Computed values

HSE06 run on FeSi2 in I4/mmm finished: calculated E_gap = 0.00 eV; vs measured: FeSi2 (β, Cmce): band gap 0.85 eV (direct, approximate)